First-principles data

| crystal | symmetry | case | experimental value | method | remark | result |
|---|---|---|---|---|---|---|
| SrCoCuZn | R3m | - | - | DFT (r2SCAN) | - | mass density 5.504 g/cm3; mean distance to the closest neighbouring atom 2.600 Å; lattice parameter a 4.241 Å; unit cell dimension c 16.01 Å; mean Co-site bond distance (CN = 6) 2.510 Å |
| HfNb2WC4 | R3m | - | - | DFT (r2SCAN) | - | mass density 10.98 g/cm3; mean distance to the closest neighbouring atom 2.227 Å; lattice parameter a 3.171 Å; unit cell dimension c 31.06 Å; mean Hf-site bond distance (CN = 6) 2.283 Å |
| Y6ScGaN8 | P2/m | - | - | hybrid DFT (HSE06) | - | mass density 5.851 g/cm3; mean distance to the closest neighbouring atom 2.346 Å; lattice parameter a 5.881 Å; lattice parameter b 3.359 Å; unit cell dimension c 11.07 Å; angle between the a and c axes of the conventional cell 99.42 deg |
| Cr3NiN | P-4m2 | - | - | DFT (PBEsol) | - | mass density 7.378 g/cm3; mean distance to the closest neighbouring atom 2.000 Å; lattice parameter a 3.712 Å; unit cell dimension c 3.736 Å; mean Ni-site bond distance (CN = 12) 2.631 Å |
| SnTiPtSe6 | P-31m | - | - | r2SCAN+D3(BJ) | - | mass density 6.569 g/cm3; mean distance to the closest neighbouring atom 2.563 Å; lattice parameter a 6.433 Å; unit cell dimension c 11.79 Å |
| Cs2AgBiBr6 | Fm-3m | +1.2% biaxial strain in the (001) plane | - | DFT (PBEsol) | - | mass density 4.962 g/cm3; mean distance to the closest neighbouring atom 3.010 Å; shortest Ag–neighbor distance in the first coordination shell 2.707 Å; largest Ag–ligand distance in the first coordination shell 2.804 Å; ε⊥ (normal to the (001) plane) -0.873 % |
| Fe3Pd3Pt2Ni2 | Pm | - | - | DFT (PBEsol) | - | mass density 12.57 g/cm3; mean distance to the closest neighbouring atom 2.522 Å; lattice parameter a 6.545 Å; lattice parameter b 2.696 Å; unit cell dimension c 7.586 Å; angle between the a and c axes of the conventional cell 101.1 deg |
| KRbNaHoF6 | P4/nmm | - | - | DFT (PBEsol) | - | mass density 4.000 g/cm3; mean distance to the closest neighbouring atom 2.278 Å; lattice parameter a 6.196 Å; unit cell dimension c 9.225 Å |
| GePb2 | P-3m1 | - | - | DFT (r2SCAN) | - | mass density 9.343 g/cm3; mean distance to the closest neighbouring atom 3.080 Å; lattice parameter a 3.429 Å; unit cell dimension c 34.00 Å; mean Pb-site bond distance (CN = 4) 3.397 Å |
| Ni8AuAgSn2 | P3m1 | - | - | DFT (PBEsol) | - | mass density 10.83 g/cm3; mean distance to the closest neighbouring atom 2.513 Å; lattice parameter a 4.164 Å; unit cell dimension c 10.34 Å; mean Ag-site bond distance (CN = 8) 2.623 Å |
| Ca4PS2Cl | I4/mmm | - | - | hybrid DFT (HSE06) | - | mass density 2.517 g/cm3; mean distance to the closest neighbouring atom 2.825 Å; lattice parameter a 5.729 Å; unit cell dimension c 11.69 Å; mean P-site bond distance (CN = 6) 2.828 Å |
| MgSiS3 | C2/c | - | - | DFT (r2SCAN) | - | mass density 2.477 g/cm3; mean distance to the closest neighbouring atom 2.189 Å; lattice parameter a 11.87 Å; lattice parameter b 11.12 Å; unit cell dimension c 6.204 Å; angle between the a and c axes of the conventional cell 103.2 deg |
| HfMn2AsP | P4/nmm | - | - | DFT (r2SCAN) | doubtful: the cells may be in different spin or electronic states, so their differences needn't come from the stated change | mass density 9.068 g/cm3; mean distance to the closest neighbouring atom 2.419 Å; lattice parameter a 3.792 Å; unit cell dimension c 10.04 Å |
| HgZn3S4 | Amm2 | Imm2 order | - | hybrid DFT (HSE06) | - | mass density 5.095 g/cm3; mean distance to the closest neighbouring atom 2.375 Å; lattice parameter a 3.913 Å; lattice parameter b 7.855 Å; unit cell dimension c 11.13 Å |
| zinc chloride | R-3m | - | ZnCl2 (α, I-42d): density 2.91 g/cm³ | rev-vdW-DF2 | - | mass density 3.567 g/cm3; mean distance to the closest neighbouring atom 2.472 Å; lattice parameter a 3.559 Å; unit cell dimension c 17.35 Å; mean Zn-site bond distance (CN = 6) 2.472 Å |
| Mg3S2Se | Cm | - | - | hybrid DFT (HSE06) | - | mass density 2.512 g/cm3; mean distance to the closest neighbouring atom 2.467 Å; lattice parameter a 7.042 Å; lattice parameter b 12.20 Å; unit cell dimension c 7.046 Å; angle between the a and c axes of the conventional cell 109.4 deg |
| PtPdNi5 | Imm2 | - | - | DFT (PBEsol) | - | mass density 11.95 g/cm3; mean distance to the closest neighbouring atom 2.443 Å; lattice parameter a 2.600 Å; lattice parameter b 3.472 Å; unit cell dimension c 18.31 Å; mean Pt-site bond distance (CN = 12) 2.654 Å |
| InAlPAs | Pmn21 | - | - | DFT (r2SCAN) | - | mass density 4.252 g/cm3; mean distance to the closest neighbouring atom 2.430 Å; lattice parameter a 4.094 Å; lattice parameter b 8.167 Å; unit cell dimension c 5.786 Å; mean Al-site bond distance (CN = 4) 2.441 Å |
| TiAg6Al6 | Immm | - | - | DFT (r2SCAN) | - | mass density 6.403 g/cm3; mean distance to the closest neighbouring atom 2.704 Å; lattice parameter a 5.451 Å; lattice parameter b 8.798 Å; unit cell dimension c 9.268 Å; mean Ag-site bond distance (CN = 10) 2.726 Å |
| Ba2PdS | Imma | - | - | hybrid DFT (HSE06) | - | mass density 5.073 g/cm3; mean distance to the closest neighbouring atom 3.212 Å; lattice parameter a 9.117 Å; lattice parameter b 12.93 Å; unit cell dimension c 9.174 Å |
| CoPtNiSi6 | P3m1 | - | - | DFT (r2SCAN) | - | mass density 6.468 g/cm3; mean distance to the closest neighbouring atom 2.308 Å; lattice parameter a 3.838 Å; unit cell dimension c 9.685 Å; mean Pt-site bond distance (CN = 8) 2.469 Å |
| Co3AgCu4 | Pmm2 | - | - | DFT (PBEsol) | - | mass density 9.557 g/cm3; mean distance to the closest neighbouring atom 2.444 Å; lattice parameter a 2.553 Å; lattice parameter b 7.171 Å; unit cell dimension c 5.115 Å; mean Co-site bond distance (CN = 12) 2.528 Å |
| Mg3Lu4Al | P4/mmm | - | - | DFT (r2SCAN) | - | mass density 6.781 g/cm3; mean distance to the closest neighbouring atom 3.153 Å; lattice parameter a 3.647 Å; unit cell dimension c 14.73 Å; mean Lu-site bond distance (CN = 14) 3.379 Å |
| CdCoF5 | Immm | spins alternating (110) planes | - | hybrid DFT (HSE06) | - | mass density 4.394 g/cm3; mean distance to the closest neighbouring atom 1.930 Å |